{"compound": "amorphous InGaZnO4 of low density (4.75 g/cm³)", "system": "O atom (bonded to 2 In and 1 Zn at 1.87 to 2.10 Å), defect-free, quenched sample 4", "method": "DFT-r2SCAN", "remark": "such values missed their lab check; a learned potential made the glass", "electric quadrupole coupling constant C_Q of the O-17 nucleus [MHz]": 5.00, "quadrupole asymmetry parameter η": 0.17}